formula	symmetry	system	functional	remark	result
an extra H atom in amorphous Ta4N	-	in one cell, at the most stable site, with nearby atoms Ta 1.95, Ta 1.98, Ta 2.06, Ta 2.09 Å away, without zero-point energy	RPBE on rescaled r2SCAN geometries	not checked against measurements; a learned potential made the glass	dissolution energy per atom from gaseous H₂ at the most stable site -0.29 eV
GeO₂ in the amorphous state	-	reaction Ge-O + HCl → Ge-Cl + H-O of one molecule with one Ge-O bond, at a typical Ge–O–Ge linkage of 127°, breaking bond 1.74 Å, target Ge bonded to 4 O, leaving O to 2 Ge	r2SCAN on r2SCAN+rVV10 geometries	not checked against measurements; a learned potential made the glass	insertion energy of the intact molecule from the gas phase to a site beside the bond in the empty glass -0.20 eV
the gas-phase reaction HfCp2Cl2 + cyclo[OSiH2OSiH2OSiH2] → Hf(OSiH2OSiH2OSiH2(cyclo[CHCHCHCHCH]))CpCl2	-	second reactant: a molecular model of a siloxane ring of three Si; surface modeled: silica	ωB97M-V//ωB97X-D3(BJ)	another of the model's groups binds in the highest saddle, which may lie too low	Eckart tunneling coefficient of the highest-lying transition state at 100 °C 1; Eckart tunneling coefficient of the highest-lying transition state at 200 °C 1; Eckart tunneling coefficient of the highest-lying transition state at 300 °C 1; Eckart tunneling coefficient of the highest-lying transition state at 400 °C 1
saturated GaN(101̄0) with one Ga–NH₂ bond per topmost Ga and one N–H bond per topmost N	-	band of the Hf-N stretch of NH bonded to Ga and Hf (mixed with the Ga-N stretch of NH bonded to Ga and Hf; one mode per cell) at the reacting site after the step N-H* + HfCl4 → N-HfCl3* + HCl, cell area 1.0 nm²	PBEsol	the product may have lower forms	harmonic frequency 769 cm-1
a-Ga-Zn-O (cation ratio Ga:Zn = 5:1)	-	O atom (bonded to 2 Ga and 1 Zn; 2.98 Å from the defect) at interstitial H (charge +1; as a hydroxyl; nearest metals Ga at 2.4 Å, Zn at 2.5 Å, Ga at 3.0 Å, Ga at 3.1 Å and Ga at 3.2 Å)	HSE06 on r2SCAN geometries	such values missed their lab check; a learned potential made the glass	electric quadrupole coupling constant C_Q of the O-17 nucleus 5.77 MHz
α-aluminum(III) oxide	-	Taᵢ defect, overall spin moment 1 μB when the defect charge is 0, 2 μB when it is -1, metastable arrangement when it is 0	DD-r2SCAN	one charge is never the lowest (negative U); the spin is unsure; one vibration describes it poorly; such values missed their lab check	mean number of phonons emitted (Huang–Rhys factor) on relaxing in charge state 0 from the charge -1 geometry 48; ħΩ (charge 0, 0/-1 configuration coordinate) 42 meV; ħΩ (charge -1, 0/-1 configuration coordinate) 47 meV
a Si vacancy near the interface of nitrided SiO2 on the polar faces of 4H-SiC	-	5.8 Å into the 4H-SiC from interface 1, the Si face, (0001), of 4H-SiC against nitrided SiO2, at a site bonded to 4 C	HSE06	one site in one model; the defect moves or rebonds away from this site; includes a wider rearrangement of the stack; this method missed its lab check	E_t − E_v (+2/+1), 4H-SiC 1.34 eV; +2/+1 ionization level below the CBM of 4H-SiC 1.79 eV; E(+2/+1) − E_V, with E_V of amorphous SiO₂ 3.84 eV; E_C − E_t (+2/+1, a-SiO₂) 3.64 eV; E_t − E_v (+1/0), 4H-SiC 1.96 eV; +1/0 ionization level below the CBM of 4H-SiC 1.17 eV
substitutional B at the Ge dangling-bond position (2 Ge + 1 O back bonds) near HfO₂/Ge(001)	-	d = 0.3 Å into Ge, interface 2: lower Ge(001)/HfO₂	HSE06	one site in one model; this method missed its lab check	isotropic HFCC (11B) of the atom with the largest spin population, charge state -2 185.9 MHz
clean (1̄11) face of HfO₂ in the monoclinic phase	-	C atom (in C9H17N2Zr; bonded to 3 H and N; 1.7 Å above the adsorbate-free surface's top heavy atom; one of 3 alike) of the adsorbed product of the step ZrCp(NMe2)3 → Zr(C5H5)(NMe2)2* + NMe2*, θ = 0.76 nm⁻²	r2SCAN ΔSCF on r2SCAN+rVV10 geometries	not checked against measurements; the product may have lower forms	XPS chemical shift of C 1s relative to carbon bonded to 3 H and N in gaseous cyclopentadienyl tris(dimethylamino)zirconium -0.13 eV; initial-state part of the C 1s shift (relative to C bonded to 3 H and N in gaseous ZrCp(NMe2)3) 1.09 eV; final-state contribution to the C 1s core-level binding-energy shift relative to C bonded to 3 H and N in gas-phase ZrCp(NMe2)3 -1.22 eV
hafnium zirconate	Cmmm	Se_O defect, 4j site, 2 Hf + 1 Zr neighbors, d_avg = 2.10 Å, Δμ = 0 for all elements	rev-vdW-DF2 with HSE06 band edges	not checked against measurements	midgap formation energy 5.98 eV; defect charge state q (E_F at midgap) 0.00 e
a-Ga-Zn-O (cation ratio Ga:Zn = 1:5)	-	Zn atom (bonded to 4 O at 1.95 to 2.16 Å), sample 5, generated by quenching, no defect introduced	HSE06 on r2SCAN geometries	such values missed their lab check; a learned potential made the glass	⁶⁷Zn C_Q 27.7 MHz
zinc-blende SiGe	F4̄3m	Ni_Si defect, an ordered alloy, charge -1, spin 1/2, about Cs symmetry, nucleus: Ni with 4 Ge at 2.29 to 2.35 Å, part of the defect and with the most spin	HSE06	not checked against measurements; not the lowest state that a search found; not HSE06's ground state	C_Q(⁶¹Ni) -50.5 MHz; asymmetry parameter η 0.02
cubic Mo₃Al	Pm3̄n	vacancy-mediated migration of Zn, substituting for Mo, as a complex with a vacant Mo site	r2SCAN	-	Bader charge of Zn in the lowest-energy configuration -0.22 e; Zn magnetic moment in the lowest-energy configuration 0 μB; relaxation volume in the lowest-energy state -3.9 Å³; closest Zn-Al contact in the lowest-energy structure 2.63 Å; closest Zn-Mo contact in the lowest-energy structure 2.74 Å
GeS₂ in the amorphous state	-	one CO2 molecule, at one cell's bottleneck, in a ring of 10 Ge and 10 S atoms, centred 2.76 Å from the nearest atom of the undisturbed glass, closest contact O to S 2.96 Å	r2SCAN+rVV10	a learned potential made the glass	hop length 2.9 Å; maximum displacement of any glass atom between the initial and final states of the hop 0.4 Å; single-hop migration barrier from the shallower site (coarser settings) 0.16 eV; saddle-point energy of that single hop relative to its lower-energy endpoint (lower-precision settings) 0.21 eV
bare Ru(0001)	-	band of the skeletal bend at W bonded to five F and three Ru (mixed with the Ru-F stretch of F bonded to Ru and W; the lower in wavenumber of 2 such; one mode per cell) at the reacting site after the step WF6 → WF5* + F*, 1.0 nm² cell	r2SCAN+rVV10	the product may have lower forms	relative weight of the specified vibration in the band 41 %
amorphous InGaZnO₄ quenched at 3 K/ps	-	In atom (with a share of the trapped electrons; neighbours O at 2.20, 2.27, 2.28, 2.29 and 2.41 Å; nearest metal Ga at 2.86 Å; 1.78 Å from the defect) at an O vacancy with one H 2.3 Å away (charge -1; as H on metal; the missing O was bonded to 2 In and 1 Ga; the metals nearest to the vacant site are Ga at 1.4 Å, In at 1.8 Å, In at 2.2 Å, Ga at 3.3 Å and Zn at 3.5 Å)	r2SCAN	not checked against measurements; a learned potential made the glass; metals trap two of the electrons, and in HSE06 such forms are almost never as stable as charge +1; without the cell's charged background, about 0.2 eV higher per unit of positive charge; with the core hole its sign may differ	In 1s XPS binding energy shift (initial-state approximation) referenced to the mean of all In sites in the defect-free film 0.59 eV; ΔE_B(In 1s, initial state) with respect to the same site in the defect-free cell 0.45 eV
cubic zirconium(III) nitride	Fm3̄m	tensile loading in the [111] direction, uniaxial stress state	r2SCAN	past the first instability in r2SCAN	lateral strain ε_lat normal to the plane containing the load axis and [11̄0] at 20% longitudinal tensile strain -3.7 %; lateral strain ε_lat normal to the plane containing the load axis and [11̄0] at 22.5% longitudinal tensile strain -3.9 %; lateral strain ε_lat normal to the plane containing the load axis and [11̄0] at 25% longitudinal tensile strain -4.0 %; lateral strain ε_lat normal to the plane containing the load axis and [11̄0] at 27.5% longitudinal tensile strain -4.1 %; lateral strain ε_lat normal to the plane containing the load axis and [11̄0] at 30% longitudinal tensile strain -4.1 %; lateral strain ε_lat normal to the plane containing the load axis and [11̄0] at 32.5% longitudinal tensile strain -4.2 %
amorphous In-Ga oxide (In:Ga = 3:1)	-	In atom (bonded to 6 O; 3.40 Å from the defect) at an O vacancy holding one H (charge +1; as H on metal; the missing O was bonded to 2 In and 2 Ga; nearest metals Ga at 1.9 Å, In at 2.3 Å, Ga at 2.4 Å, In at 2.5 Å and Ga at 3.4 Å)	r2SCAN	such values missed their lab check, which had only other elements; a learned potential made the glass; the structure isn't a minimum in HSE06; includes a lasting rearrangement of the glass	nuclear quadrupole interaction constant C_Q(¹¹⁵In) 79 MHz; electric field gradient asymmetry parameter 0.87
InAlP2	P-4m2	Ti on In's site	r2SCAN	-	shortest Ti–P bond length, q = +1 2.42 Å; magnitude of the Ti displacement from its lattice site for defect charge +1 0.02 Å; shortest Ti–P bond length, q = 0 2.46 Å; magnitude of the Ti displacement from its lattice site for defect charge 0 0.01 Å; shortest Ti–P bond length, q = -1 2.48 Å; magnitude of the Ti displacement from its lattice site for defect charge -1 0.01 Å
a-In–Ga–Zn–O with cation ratio In:Ga:Zn = 1:3:2	-	O atom (bonded to 3 In and 1 Zn at 1.90 to 2.47 Å), sample 6, generated by quenching, no defect introduced	HSE06 on r2SCAN geometries	such values missed their lab check; a learned potential made the glass	electric quadrupole coupling constant C_Q of the O-17 nucleus -2.34 MHz
unmodified ZrO₂(1̄11) in the monoclinic phase	-	ordered monolayer of the sulfonic acid C10H5F17O3S (R-SO3H → RSO3* + H*, R = 1H,1H,2H,2H-perfluorodecyl, H* on a surface anion)	r2SCAN+rVV10 on rev-vdW-DF2 geometries	this kind of calculation missed its lab check	more stable of the coverages 2.25 and 3.38 by energy per molecule 2.25 molecules/nm²
clean Co(0001)	-	surface Co atom (bonded to H and 9 Co; level with the adsorbate-free surface's top heavy atom; one of 3 alike) beside reacted HI (split into I (on Co) and H (on Co)), θ = 1.19 nm⁻²	r2SCAN+rVV10	other products may be lower	bonded Co–H distance 1.75 Å; shortest Co–Co bond length 2.42 Å; max. Co-Co bond distance 2.48 Å
orthorhombic titanium disilicide	Fddd	random distribution of Ag on the Ti sublattice, 6.2 defects per 100 lattice sites, i.e. 19% of the Ti sublattice	PBEsol	-	DOS at E_F 0.36 states/(eV atom)
bare CoSi2(111), ending in a Si-Co-Si trilayer	-	ordered monolayer of the amine C6H7N (R-NH2 → RNH2*, R = phenyl), 2-molecule cell, 3.28 molecules/nm²	optB88-vdW on rev-vdW-DF2 geometries	not checked against measurements; not every molecule is bonded to the surface	reaction energy per molecule relative to the uncoated surface and gas-phase molecules (negative = favorable) -1.09 eV